Relaxed structures from a DFT study of Mn substituting for Al at the coincidence interface of Al3Sc(111) with N-terminated wurtzite AlN(000-1)

They can include metastable forms and reference structures, such as a clean host or a free molecule. Learned potentials proposed many of the starting structures, and made any amorphous part.

A periodic cell (Al132MnN52Sc27, net moment 4.1 μB), relaxed in r2SCAN with the first 42 atoms held:
212
Lattice="11.5584 0 0 -5.7792 10.0099 0 0.4357 -1.8215 26.6868" pbc="T T T"
Al 9.463 2.091 21.524
N 1.896 -0.734 21.646
N 5.02 0.044 21.645
N 8.093 0.797 21.587
N -0.288 1.554 21.588
N 5.932 3.157 21.632
N -2.54 3.924 21.591
N 0.586 4.606 21.641
N 3.678 5.422 21.628
N -1.651 6.96 21.646
N 4.521 8.515 21.634
N 2.839 2.342 21.706
N 6.767 6.238 21.708
N 1.432 7.695 21.701
Al 0.093 -0.245 22.242
Al 3.24 0.523 22.241
Al 6.345 1.363 22.238
Al 4.173 3.673 22.249
Al -1.172 5.153 22.244
Al 1.919 5.875 22.246
Al 4.947 6.727 22.242
Al -3.413 7.491 22.241
Al -0.34 8.261 22.237
Al 8.54 -0.987 22.253
Al 1.031 2.829 22.266
Al 7.252 4.425 22.26
Al 2.216 -0.417 24.783
Al 5.123 -0.433 24.786
Al 5.075 4.538 24.823
Al 2.209 4.629 24.821
Al -2.12 7.066 24.789
Al 3.72 7.064 24.816
Al 8.05 -0.421 24.884
Al 10.939 -0.405 24.853
Al 6.552 2.018 24.858
Al 0.74 2.106 24.886
Sc 3.612 2.074 24.883
Al 7.989 4.525 24.888
Al -0.712 4.599 24.859
Sc 6.587 7.032 24.88
Sc 0.801 7.121 24.885
Sc 9.444 2.069 24.973
Al 3.231 2.217 0.538
Al 4.669 4.712 0.523
Al 1.767 4.75 0.54
Al 0.323 7.238 0.524
Al 6.101 7.209 0.54
Al -3.994 9.741 0.537
Al -1.12 9.732 0.537
Al 1.807 9.73 0.54
Al 4.685 9.738 0.522
Sc 0.361 2.249 0.581
Sc 6.124 2.191 0.579
Al 9.025 2.216 0.577
Al -1.114 4.749 0.578
Al 7.542 4.713 0.576
Sc -2.587 7.239 0.58
Sc 3.226 7.231 0.58
Al 6.114 0.548 2.923
Sc 9.009 0.548 2.922
Al 0.337 0.56 2.925
Sc 3.22 0.558 2.917
Al 4.668 3.05 2.924
Al -1.11 3.064 2.947
Al 1.779 3.066 2.92
Al 7.559 3.053 2.945
Al -2.565 5.562 2.947
Sc 0.334 5.572 2.919
Al 3.217 5.565 2.927
Sc 6.098 5.557 2.918
Al -4.01 8.063 2.922
Al -1.119 8.066 2.926
Al 1.78 8.065 2.928
Al 4.665 8.059 2.926
Al 1.765 1.395 5.288
Al 4.667 1.389 5.287
Al 7.561 1.375 5.299
Al 10.437 1.382 5.308
Al 0.332 3.909 5.301
Sc 3.214 3.895 5.273
Al 6.102 3.895 5.298
Sc 8.996 3.893 5.342
Al -1.111 6.396 5.3
Al 1.771 6.399 5.308
Al 4.656 6.396 5.302
Al 7.538 6.393 5.298
Al -2.566 8.891 5.288
Sc 0.328 8.895 5.287
Al 3.218 8.893 5.305
Sc 6.104 8.895 5.28
Al 3.236 2.178 7.645
Sc 6.149 2.193 7.649
Sc -2.601 7.198 7.638
Al 4.598 -0.282 7.671
Al 7.523 -0.305 7.686
Al 10.444 -0.254 7.664
Al 1.793 -0.239 7.668
Al 8.998 2.213 7.713
Sc 0.32 2.277 7.66
Al -1.113 4.737 7.718
Al 1.802 4.711 7.687
Al 4.677 4.704 7.656
Al 7.542 4.721 7.71
Al 0.3 7.219 7.675
Sc 3.218 7.224 7.701
Al 6.108 7.269 7.686
Al 0.437 0.668 9.914
Al 4.688 2.873 9.894
Al 5.927 0.377 10.013
Al 2.008 2.978 10.021
Al 3.289 5.509 10.041
Al 1.709 8.011 10.041
Al -1.336 8.113 9.975
Al -4.077 8.29 10.018
Sc 8.896 0.54 10.097
Al 7.54 3.037 10.131
Al -1.135 3.054 10.12
Al -2.593 5.544 10.13
Sc 0.359 5.495 10.117
Sc 6.132 5.615 10.071
Al 4.659 8.144 10.058
Sc 3.242 0.551 11.965
Sc 0.119 -0.592 12.314
Al 6.366 1.575 12.334
Al 0.773 2.722 12.341
Sc 3.84 3.832 12.293
Mn -3.2 7.283 12.257
Sc 0.049 8.437 12.296
Al 9.339 2.206 12.439
Al 7.42 4.476 12.428
Al -1.291 4.935 12.438
Al 1.957 6.204 12.43
Al 4.787 6.607 12.426
Al 3.003 8.859 12.442
N 3.245 0.551 14.154
N 6.376 1.345 14.283
N 0.983 2.852 14.282
N -3.398 7.459 14.29
N -0.295 8.267 14.347
N 8.583 -0.983 14.396
N 0.138 -0.244 14.38
N 9.453 2.071 14.366
N 4.104 3.638 14.355
N 7.239 4.414 14.353
N -1.193 5.155 14.356
N 1.9 5.938 14.372
N 5.023 6.704 14.37
Al 1.955 -0.751 14.801
Al 5.006 0.064 14.801
Al 2.779 2.316 14.798
Al 5.891 3.142 14.84
Al 6.81 6.217 14.842
Al -1.629 6.972 14.835
Al 8.13 0.801 14.879
Al -0.329 1.549 14.865
Al -2.542 3.878 14.872
Al 0.58 4.651 14.852
Al 3.678 5.434 14.89
Al 1.471 7.736 14.888
Al 4.575 8.49 14.897
N 1.936 -0.737 16.725
N 5.009 0.055 16.719
N 2.788 2.324 16.714
N 5.905 3.124 16.748
N -1.643 6.966 16.749
N 8.126 0.813 16.806
N -0.325 1.576 16.793
N -2.539 3.877 16.802
N 0.583 4.641 16.759
N 3.682 5.426 16.788
N 6.802 6.211 16.753
N 1.456 7.73 16.78
N 4.571 8.496 16.79
Al 8.568 -1.009 17.298
Al 0.148 -0.243 17.263
Al 3.24 0.55 17.29
Al 6.328 1.334 17.282
Al 9.462 2.089 17.337
Al 1.036 2.855 17.286
Al 4.118 3.618 17.274
Al 7.226 4.419 17.282
Al -1.188 5.179 17.279
Al 1.902 5.935 17.307
Al 5.026 6.703 17.308
Al -3.417 7.478 17.287
Al -0.321 8.261 17.277
N 8.549 -1.022 19.198
N 0.143 -0.252 19.172
N 3.236 0.55 19.198
N 6.317 1.33 19.18
N 1.06 2.852 19.187
N 4.128 3.622 19.187
N 7.22 4.437 19.187
N -1.183 5.19 19.182
N 1.898 5.93 19.208
N 5.014 6.71 19.21
N -3.427 7.477 19.201
N -0.32 8.261 19.194
N 9.464 2.089 19.333
Al 1.913 -0.744 19.742
Al 5.005 0.038 19.743
Al 8.045 0.738 19.681
Al -0.212 1.537 19.681
Al 5.905 3.138 19.737
Al -2.563 3.994 19.682
Al 0.584 4.638 19.746
Al 3.681 5.42 19.732
Al -1.645 6.978 19.739
Al 4.557 8.501 19.737
Al 2.828 2.345 19.773
Al 6.778 6.225 19.771
Al 1.44 7.707 19.765

A periodic cell (Al132MnN52Sc27, net moment 3.7 μB), relaxed in r2SCAN with the first 42 atoms held:
212
Lattice="11.5584 0 0 -5.7792 10.0099 0 0.4357 -1.8215 26.6868" pbc="T T T"
Al 9.463 2.091 21.524
N 1.896 -0.734 21.646
N 5.02 0.044 21.645
N 8.093 0.797 21.587
N -0.288 1.554 21.588
N 5.932 3.157 21.632
N -2.54 3.924 21.591
N 0.586 4.606 21.641
N 3.678 5.422 21.628
N -1.651 6.96 21.646
N 4.521 8.515 21.634
N 2.839 2.342 21.706
N 6.767 6.238 21.708
N 1.432 7.695 21.701
Al 0.093 -0.245 22.242
Al 3.24 0.523 22.241
Al 6.345 1.363 22.238
Al 4.173 3.673 22.249
Al -1.172 5.153 22.244
Al 1.919 5.875 22.246
Al 4.947 6.727 22.242
Al -3.413 7.491 22.241
Al -0.34 8.261 22.237
Al 8.54 -0.987 22.253
Al 1.031 2.829 22.266
Al 7.252 4.425 22.26
Al 2.216 -0.417 24.783
Al 5.123 -0.433 24.786
Al 5.075 4.538 24.823
Al 2.209 4.629 24.821
Al -2.12 7.066 24.789
Al 3.72 7.064 24.816
Al 8.05 -0.421 24.884
Al 10.939 -0.405 24.853
Al 6.552 2.018 24.858
Al 0.74 2.106 24.886
Sc 3.612 2.074 24.883
Al 7.989 4.525 24.888
Al -0.712 4.599 24.859
Sc 6.587 7.032 24.88
Sc 0.801 7.121 24.885
Sc 9.444 2.069 24.973
Al 3.229 2.214 0.537
Al 1.767 4.747 0.54
Al 4.668 4.71 0.523
Al 0.322 7.236 0.523
Al 6.101 7.207 0.541
Al -3.996 9.737 0.538
Al -1.121 9.729 0.536
Al 1.807 9.728 0.54
Al 4.685 9.735 0.523
Sc 0.36 2.246 0.58
Sc 6.122 2.188 0.577
Al 9.025 2.212 0.577
Al -1.114 4.747 0.579
Al 7.54 4.71 0.576
Sc -2.588 7.236 0.582
Sc 3.226 7.228 0.578
Al 6.113 0.545 2.92
Sc 9.008 0.542 2.921
Al 0.335 0.553 2.927
Sc 3.219 0.552 2.916
Al 4.666 3.046 2.923
Al 7.557 3.048 2.944
Al -1.11 3.057 2.948
Al 1.778 3.06 2.917
Al -2.567 5.559 2.949
Sc 0.332 5.568 2.918
Al 3.216 5.561 2.925
Sc 6.098 5.553 2.919
Al -4.013 8.058 2.924
Al -1.122 8.063 2.924
Al 1.78 8.06 2.926
Al 4.665 8.054 2.926
Al 1.765 1.384 5.288
Al 4.666 1.385 5.286
Al 7.558 1.372 5.296
Al 10.433 1.37 5.311
Al 0.33 3.903 5.296
Sc 3.212 3.891 5.274
Al 6.101 3.889 5.3
Sc 8.994 3.885 5.336
Al -1.117 6.391 5.303
Al 1.764 6.389 5.3
Al 4.656 6.388 5.304
Al 7.526 6.385 5.309
Al -2.57 8.884 5.291
Sc 0.33 8.891 5.276
Al 3.218 8.889 5.305
Sc 6.1 8.885 5.29
Al 4.6 -0.29 7.648
Al 3.238 2.171 7.647
Sc 0.324 2.274 7.645
Al 7.518 -0.313 7.688
Al 10.438 -0.294 7.72
Al 1.797 -0.239 7.666
Sc 6.151 2.187 7.658
Al 9.001 2.204 7.708
Al -1.118 4.729 7.708
Al 1.801 4.703 7.685
Al 4.675 4.702 7.66
Al 7.536 4.714 7.707
Sc -2.626 7.192 7.666
Al 0.291 7.218 7.669
Sc 3.191 7.208 7.67
Al 6.066 7.267 7.735
Al 0.394 0.64 9.872
Al 4.686 2.861 9.907
Al -1.343 8.127 9.921
Al 5.903 0.362 10.02
Al 2.002 2.976 10.02
Al 3.302 5.549 10.038
Al 1.729 8.005 10.032
Al -4.175 8.28 10.034
Sc 8.865 0.57 10.119
Al -1.117 3.05 10.121
Al 7.539 3.044 10.13
Sc 0.37 5.478 10.092
Al -2.561 5.552 10.145
Sc 6.156 5.575 10.095
Mn 4.599 8.131 10.148
Sc 3.243 0.557 11.972
Sc 0.061 -0.47 12.319
Al 6.444 1.512 12.333
Sc 3.826 3.844 12.286
Al -3.197 7.385 12.319
Sc -0.025 8.361 12.286
Al 0.78 2.697 12.351
Al 7.43 4.442 12.431
Al -1.256 4.973 12.437
Al 1.937 6.195 12.427
Al 4.797 6.621 12.399
Al 2.94 8.87 12.42
Al 9.36 2.226 12.452
N 3.248 0.553 14.158
N 6.384 1.344 14.284
N 0.989 2.86 14.299
N 4.111 3.64 14.347
N 5.018 6.717 14.348
N -3.414 7.458 14.258
N 0.13 -0.237 14.392
N 9.458 2.081 14.38
N 7.241 4.417 14.353
N -1.191 5.165 14.361
N 1.901 5.937 14.372
N -0.299 8.267 14.354
N 2.814 9.027 14.383
Al 1.944 -0.735 14.799
Al 5.012 0.066 14.798
Al 2.784 2.324 14.8
Al 5.895 3.138 14.834
Al 6.793 6.212 14.839
Al -1.627 6.973 14.839
Al 8.139 0.803 14.878
Al -0.326 1.563 14.874
Al -2.538 3.885 14.874
Al 0.584 4.655 14.858
Al 3.68 5.439 14.882
Al 1.474 7.739 14.878
Al 4.572 8.493 14.905
N 1.937 -0.739 16.72
N 5.011 0.058 16.718
N 2.792 2.327 16.715
N 5.907 3.125 16.744
N 6.8 6.215 16.746
N -1.651 6.971 16.747
N 8.129 0.813 16.805
N -0.322 1.58 16.8
N -2.538 3.883 16.804
N 0.582 4.647 16.764
N 3.686 5.429 16.781
N 1.458 7.734 16.773
N 4.57 8.496 16.793
Al 8.567 -1.008 17.301
Al 0.148 -0.241 17.264
Al 3.242 0.551 17.288
Al 6.33 1.335 17.281
Al 9.463 2.092 17.337
Al 1.039 2.859 17.287
Al 4.122 3.62 17.273
Al 7.226 4.421 17.28
Al -1.189 5.182 17.282
Al 1.904 5.939 17.304
Al 5.024 6.704 17.311
Al -3.421 7.481 17.294
Al -0.32 8.264 17.273
N 8.549 -1.021 19.199
N 0.144 -0.251 19.172
N 3.236 0.55 19.197
N 6.317 1.332 19.179
N 1.062 2.854 19.189
N 4.13 3.624 19.186
N 7.219 4.44 19.185
N -1.183 5.193 19.182
N 1.9 5.932 19.206
N 5.014 6.71 19.21
N -3.428 7.478 19.202
N -0.32 8.261 19.191
N 9.464 2.091 19.333
Al 1.913 -0.742 19.744
Al 5.005 0.038 19.743
Al 8.045 0.739 19.682
Al -0.212 1.539 19.68
Al 5.906 3.139 19.737
Al -2.563 3.996 19.682
Al 0.585 4.64 19.746
Al 3.681 5.42 19.734
Al -1.645 6.979 19.741
Al 4.557 8.502 19.738
Al 2.829 2.346 19.773
Al 6.778 6.226 19.774
Al 1.44 7.707 19.766

A slab (Al132MnN52Sc27, net moment 9.5 μB), relaxed in r2SCAN with the first 42 atoms held:
212
Lattice="11.5584 0 0 -5.7792 10.0099 0 0 0 37.7" pbc="T T F"
N 8.093 0.797 13.529
N -0.288 1.554 13.53
Al 9.463 2.091 13.466
N 9.018 3.924 13.533
N 5.02 0.044 13.587
N 2.839 2.342 13.647
N 5.932 3.157 13.574
N 0.586 4.606 13.583
N 3.678 5.422 13.57
N 6.767 6.238 13.65
N -1.651 6.96 13.588
N 1.432 7.695 13.643
N 4.521 8.515 13.576
N -3.883 9.276 13.588
Al 3.24 0.523 14.183
Al 6.345 1.363 14.18
Al 1.031 2.829 14.208
Al 4.173 3.673 14.19
Al 7.252 4.425 14.202
Al -1.172 5.153 14.186
Al 1.919 5.875 14.188
Al 4.947 6.727 14.184
Al -3.413 7.491 14.183
Al -0.34 8.261 14.179
Al 2.761 9.023 14.195
Al 5.872 9.765 14.184
Al -2.12 7.066 16.731
Al -3.563 9.593 16.725
Al -0.656 9.577 16.728
Al 6.552 2.018 16.8
Al 0.74 2.106 16.828
Sc 3.612 2.074 16.824
Al 5.075 4.538 16.765
Al 7.989 4.525 16.83
Al -0.712 4.599 16.801
Al 2.209 4.629 16.763
Sc 6.587 7.032 16.822
Sc 0.801 7.121 16.827
Al 3.72 7.064 16.758
Al 2.271 9.589 16.826
Al 5.16 9.605 16.795
Sc 9.444 2.069 16.915
N 3.24 0.551 6.542
N 4.124 3.631 6.534
N 1.892 5.927 6.541
N 5.008 6.716 6.5
N -3.433 7.481 6.543
N -0.328 8.248 6.52
N 6.351 1.312 6.553
N 0.997 2.846 6.592
N 7.237 4.399 6.555
N -1.214 5.17 6.565
N 2.786 9.017 6.56
N 5.895 9.795 6.617
Al 5.07 0.016 6.836
N 9.461 2.09 6.815
Al 0.518 4.604 6.85
Al -1.601 6.952 6.843
Al 4.616 8.488 6.845
Al 8.087 0.833 6.874
Al -0.296 1.562 6.861
Al 2.733 2.362 6.864
Al 5.918 3.053 6.858
Al 9.06 3.909 6.876
Al 3.72 5.473 6.853
Al 6.728 6.217 6.852
Al 1.393 7.744 6.859
Al -3.929 9.295 6.878
N 4.982 0.037 8.81
Al 9.452 2.083 8.834
N 2.843 2.329 8.799
N 5.895 3.166 8.798
N 0.59 4.684 8.816
N 3.657 5.402 8.8
N 6.806 6.215 8.793
N -1.682 6.985 8.814
N 1.465 7.715 8.797
N 4.523 8.493 8.817
N -3.842 9.263 8.815
N 8.103 0.757 8.889
N 8.976 3.917 8.889
N -0.308 1.581 8.968
Al 6.318 1.326 9.183
Al 1.042 2.875 9.184
Al -1.202 5.192 9.196
Al 5 6.709 9.204
Al -0.335 8.254 9.206
Al 5.893 9.766 9.171
Al 3.244 0.541 9.296
Al 4.125 3.63 9.288
Al 7.218 4.434 9.29
Al 1.899 5.936 9.291
Al -3.424 7.479 9.295
Al 2.778 8.988 9.296
N 6.309 1.343 11.149
N 3.227 0.55 11.218
N 1.07 2.87 11.162
N 4.128 3.632 11.204
N 7.208 4.443 11.202
N -1.182 5.19 11.159
N 1.904 5.94 11.21
N 5.007 6.704 11.17
N -3.436 7.474 11.218
N -0.318 8.253 11.18
N 2.762 8.981 11.21
N 5.908 9.738 11.151
Al 8.073 0.78 11.543
Al -0.274 1.557 11.457
N 9.448 2.096 11.455
Al 5.014 0.04 11.64
Al 9.009 3.947 11.551
Al 0.578 4.636 11.643
Al -1.644 6.965 11.643
Al 4.556 8.501 11.639
Al 2.809 2.349 11.678
Al 5.908 3.131 11.657
Al 3.682 5.429 11.652
Al 6.768 6.224 11.681
Al 1.435 7.714 11.678
Al -3.891 9.273 11.656
Sc 0.804 0.429 19.222
Al 3.675 0.388 19.167
Sc 6.567 0.367 19.22
Al 9.471 0.385 19.204
Al -0.663 2.931 19.208
Al 2.206 2.934 19.171
Al 5.12 2.895 19.151
Al 7.977 2.896 19.206
Sc -2.148 5.419 19.224
Al 0.766 5.407 19.151
Sc 3.67 5.41 19.224
Al 6.543 5.381 19.172
Al -3.547 7.926 19.17
Al -0.684 7.912 19.167
Al 2.256 7.91 19.171
Al 5.121 7.924 19.151
Al 5.114 1.233 21.549
Sc -2.107 8.745 21.549
Al -0.656 1.239 21.57
Al 2.224 1.242 21.558
Al 8.006 1.233 21.568
Al -2.116 3.747 21.57
Al 3.667 3.745 21.556
Sc 6.548 3.733 21.556
Sc 0.781 3.752 21.554
Al -3.561 6.241 21.562
Al -0.673 6.243 21.555
Al 2.234 6.242 21.557
Al 5.118 6.24 21.563
Al -4.995 8.748 21.56
Al 0.785 8.741 21.554
Sc 3.676 8.741 21.555
Al 0.779 2.074 23.927
Sc 3.671 2.076 23.911
Al 6.567 2.081 23.936
Sc 9.455 2.074 23.944
Al -0.666 4.569 23.933
Al 2.235 4.581 23.918
Al 5.117 4.579 23.921
Al 8.003 4.57 23.93
Al -2.113 7.071 23.913
Sc 0.782 7.077 23.909
Al 3.679 7.069 23.915
Sc 6.562 7.075 23.942
Al -3.557 9.578 23.905
Al -0.658 9.585 23.913
Al 2.233 9.585 23.932
Al 5.116 9.582 23.926
Al 3.664 0.383 26.247
Al -0.68 7.917 26.247
Sc 0.792 0.393 26.262
Sc 6.574 0.42 26.268
Al 2.241 2.896 26.281
Al 5.132 2.932 26.277
Al 8 2.916 26.327
Sc -2.11 5.403 26.277
Al 0.784 5.42 26.269
Sc 3.677 5.416 26.296
Al 6.568 5.38 26.316
Al -3.545 7.903 26.311
Al 2.245 7.919 26.26
Al 5.118 7.915 26.307
Al 9.481 0.436 26.368
Al -0.693 2.869 26.378
Al 4.978 1.307 28.468
Al 0.777 8.629 28.464
Sc 0.828 3.777 28.594
Al -0.659 6.251 28.628
Al 2.165 1.22 28.663
Al 8.227 1.331 28.701
Al 3.673 3.779 28.702
Al -3.538 6.195 28.679
Al 2.247 6.236 28.677
Al 5.114 6.215 28.693
Sc 3.63 8.714 28.676
Al -5.003 8.764 28.655
Sc -2.059 8.764 28.682
Mn -0.624 1.236 28.831
Al -2.052 3.718 28.757
Sc 6.54 3.692 28.789
Al 6.408 0.342 30.447
Sc 3.823 1.987 30.946
Al -2.138 6.835 30.95
Sc 0.771 7.269 30.936
Al 5.219 9.582 30.908
Al 0.878 2.032 30.971
Al -0.487 4.685 30.97
Al 3.685 6.998 31.042
Sc 6.564 6.994 31.007
Al 2.228 4.574 31.139
Al 4.916 4.633 31.133
Al -3.681 9.574 31.055

A slab (Al132MnN52Sc27, net moment 9.8 μB), relaxed in r2SCAN with the first 42 atoms held:
212
Lattice="11.5584 0 0 -5.7792 10.0099 0 0 0 37.7" pbc="T T F"
N 8.093 0.797 13.529
N -0.288 1.554 13.53
Al 9.463 2.091 13.466
N 9.018 3.924 13.533
N 5.02 0.044 13.587
N 2.839 2.342 13.647
N 5.932 3.157 13.574
N 0.586 4.606 13.583
N 3.678 5.422 13.57
N 6.767 6.238 13.65
N -1.651 6.96 13.588
N 1.432 7.695 13.643
N 4.521 8.515 13.576
N -3.883 9.276 13.588
Al 3.24 0.523 14.183
Al 6.345 1.363 14.18
Al 1.031 2.829 14.208
Al 4.173 3.673 14.19
Al 7.252 4.425 14.202
Al -1.172 5.153 14.186
Al 1.919 5.875 14.188
Al 4.947 6.727 14.184
Al -3.413 7.491 14.183
Al -0.34 8.261 14.179
Al 2.761 9.023 14.195
Al 5.872 9.765 14.184
Al -2.12 7.066 16.731
Al -3.563 9.593 16.725
Al -0.656 9.577 16.728
Al 6.552 2.018 16.8
Al 0.74 2.106 16.828
Sc 3.612 2.074 16.824
Al 5.075 4.538 16.765
Al 7.989 4.525 16.83
Al -0.712 4.599 16.801
Al 2.209 4.629 16.763
Sc 6.587 7.032 16.822
Sc 0.801 7.121 16.827
Al 3.72 7.064 16.758
Al 2.271 9.589 16.826
Al 5.16 9.605 16.795
Sc 9.444 2.069 16.915
N 3.24 0.551 6.542
N 4.124 3.631 6.534
N 1.892 5.927 6.54
N 5.008 6.716 6.5
N -3.433 7.481 6.542
N -0.328 8.248 6.52
N 6.351 1.312 6.553
N 0.998 2.846 6.591
N 7.237 4.399 6.554
N -1.213 5.17 6.565
N 2.786 9.017 6.56
N 5.895 9.795 6.617
Al 5.07 0.016 6.835
N 9.461 2.09 6.814
Al 0.519 4.604 6.849
Al -1.601 6.952 6.843
Al 4.616 8.488 6.845
Al 8.087 0.833 6.873
Al -0.296 1.562 6.861
Al 2.733 2.362 6.863
Al 5.918 3.053 6.857
Al 9.06 3.909 6.875
Al 3.721 5.473 6.853
Al 6.728 6.217 6.851
Al 1.394 7.744 6.859
Al -3.929 9.295 6.878
N 4.982 0.037 8.81
Al 9.452 2.083 8.833
N 2.843 2.329 8.798
N 5.895 3.166 8.798
N 0.59 4.684 8.816
N 3.657 5.402 8.799
N 6.806 6.215 8.793
N -1.682 6.985 8.814
N 1.465 7.715 8.797
N 4.523 8.493 8.816
N -3.842 9.263 8.815
N 8.104 0.757 8.889
N 8.976 3.917 8.888
N -0.308 1.581 8.965
Al 6.319 1.326 9.183
Al 1.042 2.874 9.184
Al -1.202 5.192 9.196
Al 5 6.709 9.204
Al -0.334 8.254 9.206
Al 5.893 9.766 9.171
Al 3.244 0.541 9.296
Al 4.126 3.629 9.288
Al 7.218 4.434 9.29
Al 1.899 5.936 9.291
Al -3.424 7.479 9.295
Al 2.779 8.988 9.296
N 6.309 1.343 11.149
N 3.227 0.55 11.217
N 1.07 2.87 11.161
N 4.128 3.632 11.204
N 7.208 4.443 11.202
N -1.182 5.19 11.159
N 1.904 5.939 11.21
N 5.007 6.704 11.169
N -3.436 7.474 11.218
N -0.317 8.253 11.18
N 2.762 8.981 11.209
N 5.909 9.738 11.15
Al 8.073 0.78 11.543
Al -0.274 1.557 11.459
N 9.448 2.096 11.456
Al 5.014 0.04 11.64
Al 9.009 3.947 11.551
Al 0.578 4.636 11.643
Al -1.644 6.965 11.643
Al 4.556 8.501 11.638
Al 2.809 2.349 11.678
Al 5.908 3.131 11.657
Al 3.682 5.429 11.652
Al 6.768 6.224 11.681
Al 1.436 7.714 11.678
Al -3.891 9.273 11.656
Sc 0.806 0.429 19.222
Al 3.675 0.388 19.168
Sc 6.568 0.367 19.22
Al 9.472 0.383 19.203
Al -0.661 2.932 19.205
Al 2.207 2.933 19.17
Al 5.119 2.895 19.152
Al 7.975 2.898 19.206
Sc -2.147 5.419 19.224
Al 0.766 5.409 19.15
Sc 3.671 5.41 19.223
Al 6.544 5.383 19.175
Al -3.549 7.925 19.171
Al -0.684 7.911 19.166
Al 2.256 7.909 19.171
Al 5.123 7.923 19.153
Al 5.113 1.232 21.55
Sc 0.783 3.753 21.547
Sc -2.107 8.744 21.55
Al -0.652 1.237 21.572
Al 2.224 1.241 21.558
Al 8.005 1.232 21.567
Al -2.115 3.75 21.574
Al 3.667 3.744 21.555
Sc 6.548 3.734 21.56
Al -3.561 6.242 21.566
Al -0.672 6.244 21.553
Al 2.234 6.242 21.555
Al 5.121 6.242 21.562
Al -4.993 8.747 21.562
Al 0.785 8.74 21.552
Sc 3.678 8.74 21.556
Al 0.78 2.07 23.92
Sc 3.671 2.075 23.915
Al 6.564 2.078 23.932
Sc 9.453 2.075 23.938
Al -0.662 4.572 23.929
Al 2.226 4.575 23.911
Al 5.117 4.579 23.924
Al 8.001 4.576 23.937
Al -2.112 7.07 23.917
Sc 0.787 7.077 23.909
Al 3.682 7.074 23.917
Al -3.559 9.577 23.911
Al -0.659 9.584 23.913
Al 2.229 9.586 23.924
Al 5.122 9.577 23.927
Sc 6.562 7.073 23.952
Al 3.666 0.382 26.248
Al -0.673 7.917 26.248
Sc 0.783 0.391 26.282
Sc 6.571 0.422 26.261
Al 9.469 0.415 26.31
Al -0.674 2.897 26.32
Al 2.234 2.889 26.288
Al 5.13 2.939 26.282
Al 8.002 2.928 26.328
Sc -2.102 5.406 26.285
Al 0.786 5.421 26.276
Sc 3.653 5.402 26.255
Al -3.541 7.903 26.315
Al 2.249 7.917 26.262
Al 6.546 5.402 26.379
Al 5.125 7.881 26.361
Al 4.979 1.321 28.47
Al 0.79 8.63 28.462
Sc 0.81 3.747 28.598
Al -0.636 6.255 28.628
Al 2.195 1.211 28.682
Al 8.17 1.351 28.669
Al 3.7 3.825 28.684
Al -3.572 6.209 28.685
Al 2.309 6.247 28.672
Mn 5.143 6.237 28.691
Al -4.995 8.695 28.677
Sc -2.044 8.776 28.681
Sc 3.632 8.788 28.671
Al -0.642 1.231 28.799
Sc 6.562 3.681 28.807
Al -2.062 3.753 28.796
Al 6.409 0.348 30.448
Sc 3.824 2 30.944
Al -2.105 6.834 30.935
Sc 0.799 7.281 30.933
Al 0.88 2.042 31.04
Al -0.454 4.691 31.007
Al 4.925 4.653 31.047
Al 3.725 7.029 30.964
Al 5.258 9.547 30.976
Al 2.238 4.598 31.126
Sc 6.618 6.989 31.051
Al -3.643 9.583 31.068
